Crystal & Space group & System & Theory & Remark & Result & experimental value \\
\hline
LiAgF$_{6}$ & R-3 & - & DFT (r2SCAN) & - & magnetization M 0.00 μB per atom & - \\
zinc blende beryllium polonide & - & - & hybrid DFT (HSE06) & - & computed direct band gap 2.53 eV; volumetric mass density 7.25 g/cc; formation energy ΔE$_{cp}$ relative to the most competing phases -152 meV atom⁻¹ & density 7.3 g/cm³ (sphalerite) \\
Ta$_{4}$WC$_{5}$ & I4/m & - & DFT-PBE & - & mean atomic volume 11.1 Å³/atom & - \\
Cu$_{6}$NiS$_{7}$ & P3m1 & - & DFT (r2SCAN) & - & magnetization M 0.00 μB per atom & - \\
Cs$_{2}$CoS$_{2}$ & Ibam & - & DFT (r2SCAN) & - & highest magnetic moment on any atom 2.28 μB; net magnetization 0.00 T; ferromagnetic stabilization energy relative to the lowest competing magnetic order -101 meV per magnetic atom & - \\
Ba$_{2}$Mn$_{2}$CuAlP$_{4}$ & P-4m2 & double counting: following, kelvin: 600 & PBEsol+DMFT at 600 K & - & percentage of magnetic-ion-derived states at the poorer edge of the DMFT gap E$_{g}$, reported as 0 if E$_{g}$ is zero or set by a wide band 0.0 % & - \\
PdBrCl & P21/m & - & G0W0 with spin-orbit coupling & - & computed band gap E$_{g}$ 2.13 eV & - \\
CeNi$_{3}$Te$_{6}$ & R-3 & - & DFT (r2SCAN) & - & magnetization M 0.00 μB per atom & - \\
Mn$_{3}$TaO$_{6}$ & P1 & - & r2SCAN+U & - & highest magnetic moment on any atom 4.15 μB; net magnetization 0.41 T; ferromagnetic stabilization energy relative to the lowest competing magnetic order -24 meV per magnetic atom & - \\
K$_{2}$Cu$_{2}$GeS$_{4}$ & C222 & - & hybrid DFT (HSE06) & - & computed band gap E$_{g}$ 2.06 eV & K2Cu2GeS4 (monoclinic): band gap 2.3 eV (single crystal) \\
KNiFeF$_{6}$ & Imma & - & r2SCAN+U & the magnetic order is undecided & magnetization M 0.33 μB per atom & - \\
TlAs$_{2}$O$_{6}$ & P-31m & - & DFT (r2SCAN) & - & mean atomic volume 12.3 Å³/atom & - \\